Within r2SCAN+rVV10, thallium bromide (TlBr5) (#8) is found to have a principal EFG component V_zz at the Tl site of -2.38 ×10²¹ V/m² and a Tl-site field-gradient asymmetry parameter of 0.20.
Within r2SCAN+rVV10, Ba3GaS4Br (#62) is found to have a ratio of bulk modulus to shear modulus of 2.00, a longitudinal sound velocity of 4.06 km s⁻¹, a transverse sound velocity of 2.22 km s⁻¹, a mean sound velocity v_m of 2.48 km s⁻¹, a characteristic Debye temperature Θ of 243 K and a minimum lattice thermal conductivity of 0.51 W/mK.
Ba6Sb2AsBr3 (#12) was studied in r2SCAN+rVV10, where its mean Bader atomic volume of barium equals 31.0 Å³, its mean Bader atomic volume of antimony equals 58.0 Å³, its mean Bader atomic volume of arsenic equals 48.5 Å³ and its mean Bader atomic volume of bromine equals 45.0 Å³.
C17H13FO2 (P-1) was studied in r2SCAN+rVV10, where its single-crystal elastic constant C45 equals 1.5 GPa, its single-crystal elastic constant C46 equals 2.6 GPa and its single-crystal elastic constant C56 equals 2.0 GPa.
CaAgO2 (Pmma) was studied in DFT-r2SCAN, where its width of the hyperbolic region equals 1.21 eV and its absorptive part ε_2 of the interband dielectric function averaged from 800 to 2500 nm equals 0.51.
intermetallic La3Pd7Ga2 (#139) was studied in DFT-r2SCAN, where its Drude plasma energy ħΩ_p equals 3.18 eV, its root-mean-square Fermi velocity equals 4.26 ×10⁵ m/s, its ρ_0λ product equals 24.3 ×10⁻¹⁶ Ω m², its plasma frequency along the direction where it is lowest equals 3.08 eV, its largest principal value of ω_p equals 3.37 eV and its best-axis ρλ equals 23.6 ×10⁻¹⁶ Ω m².
magnesium rhodium zinc boride (Mg2Rh4Zn2B) (#139) was studied in DFT-r2SCAN, where its atomic volume equals 13.6 Å³/atom.
Within DFT-HSE06, nickel ruthenium arsenide (NiRu3As8) (#10) is found to have a theoretical band gap E_g of 0.00 eV.
intermetallic HfPdAg (#129) was studied in DFT-r2SCAN, where its density of states at the Fermi energy equals 0.30 per eV per atom.
WNi6Al (P4/mmm) was studied in DFT-r2SCAN, where its imaginary part of the interband dielectric function at 0.5 eV equals 34, its imaginary part of the interband dielectric function at 0.75 eV equals 49, its imaginary part of the interband dielectric function at 1 eV equals 51, its imaginary part of the interband dielectric function at 1.25 eV equals 44, its imaginary part of the interband dielectric function at 1.5 eV equals 50 and its imaginary part of the interband dielectric function at 2 eV equals 34.
Rb2TiPoSe2 (#12) was studied in r2SCAN+rVV10, where its NN Ti–Se separation equals 2.33 Å, its NN Ti–Po separation equals 2.64 Å and its NN Rb–Se separation equals 3.36 Å.
Within r2SCAN+rVV10, Sr4GeI4 (#12) is found to have an electron band mass of 0.44 mₑ.
Zr3PdPt2Zn2In (Amm2) was studied in DFT-r2SCAN, where its atomic volume equals 18.1 Å³/atom.
lithium barium hafnium sulfide (Li2BaHfS4) (#121) was studied in DFT-r2SCAN, where its theoretical minimum vertical band gap in the presence of SOC equals 3.43 eV.
scandium nickel boride (ScNi6B4) (#121) was studied in DFT-r2SCAN, where its magnitude of the B quadrupole coupling constant equals 0.573 MHz and its highest ν_NQR(B) equals 0.288 MHz.
Within r2SCAN+U, iron zirconium fluoride (Fe2ZrF8) (#12) is found to have a magnetization M of 0.00 μ_B/atom.
Y2Ru4Ge3P (P4mm) was studied in DFT-r2SCAN, where its resistivity × MFP, worst axis equals 18.3 ×10⁻¹⁶ Ω m².
Within r2SCAN+rVV10, TaHTeSe (R3m) is found to have an electron band mass of 0.52 mₑ.
Within DFT-HSE06, C18H33N3O5 (#1) is found to have a theoretical minimum direct energy gap of 6.29 eV and a theoretical E_gap with SO coupling of 6.25 eV.
Li2Mg2PdAuGa2 (#115) was studied in DFT-r2SCAN, where its absorption cross section per unit volume of a small sphere in water from 400 to 700 nm equals 31 μm²/μm³ and its absorption cross section per unit volume of a small sphere in water from 700 to 1350 nm equals 1.7 μm²/μm³.
When Au4Al (cubic) is measured, the density is 16.38 g/cm³ (X-ray density from lattice constant). Within DFT-r2SCAN, Au4Al (Cmmm) is found to have a G-modulus of 16.2 GPa, an E of 46.7 GPa, a Poisson coefficient of 0.44, a ρ_calc of 15 g/cm3, a bulk modulus under hydrostatic loading of 127 GPa and a universal anisotropy index A^U of 25.
intermetallic TiTaRh6 (#123) was studied in DFT-r2SCAN, where its L* equals 83, its CIELAB a* (+ red, − green) equals 3, its CIELAB b* equals -1 and its C* equals 3.
YbNiIn2 (Cmcm) was studied in DFT-r2SCAN, where its E_form equals -0.47 eV/atom.
Within DFT-r2SCAN, intermetallic LaPt3Au9 (#12) is found to have an absorption cross section per unit volume of a small sphere in water from 400 to 700 nm of 16 μm²/μm³ and an absorption cross section per unit volume of a small sphere in water from 700 to 1350 nm of 5.0 μm²/μm³.
Within DFT-HSE06, Sr4Ti4O11 (Amm2) is found to have a theoretical band gap E_g of 0.00 eV.
Within DFT-r2SCAN, calcium copper silicide (Ca3Cu4Si2) (#12) (remark: metallic, and in good metals electrons carry most of the heat) is found to have a ratio of bulk modulus to shear modulus of 2.19, a longitudinal sound velocity of 4.82 km s⁻¹, a transverse sound velocity of 2.57 km s⁻¹, a mean sound velocity v_m of 2.87 km s⁻¹, a characteristic Debye temperature Θ of 317 K and a minimum lattice thermal conductivity of 0.77 W/mK.
AgAuZn (Cm) was studied in DFT-r2SCAN, where its orbital-resolved DOS at E_F for Ag 4d (eV⁻¹ per Ag atom) equals 0.044, its orbital-resolved DOS at E_F for Au 5d (eV⁻¹ per Au atom) equals 0.071 and its orbital-resolved DOS at E_F for Zn 3d (eV⁻¹ per Zn atom) equals 0.005.
intermetallic MoPt3 (#59) was studied in DFT-r2SCAN, where its G-modulus equals 104 GPa, its E equals 279 GPa, its Poisson coefficient equals 0.34, its ρ_calc equals 18.6 g/cm3, its bulk modulus under hydrostatic loading equals 290 GPa and its universal anisotropy index A^U equals 0.63.
Within DFT-r2SCAN, barium palladium oxide (Ba5PdO) (#15) is found to have a principal EFG component V_zz at the O site of 0.53 ×10²¹ V/m², an O-site field-gradient asymmetry parameter of 0.61, a magnitude of the O quadrupole coupling constant of 0.329 MHz and a highest ν_NQR(O) of 0.093 MHz.
Sr(SeH)Br (#12) was studied in r2SCAN+rVV10, where its effective hole mass parallel to b equals 1.3 mₑ and its hole eff. mass (a direction) equals 14 mₑ.
intermetallic Ag3Zn3Ga2 (#12) was studied in DFT-r2SCAN, where its resistivity × MFP, worst axis equals 11.2 ×10⁻¹⁶ Ω m².
Within DFT-r2SCAN, intermetallic La2ZnAl7 (#99) is found to have a principal EFG component V_zz at the Zn site of 0.46 ×10²¹ V/m², a Zn-site field-gradient asymmetry parameter of 0.00, a magnitude of the Zn quadrupole coupling constant of 1.37 MHz and a highest ν_NQR(Zn) of 0.410 MHz.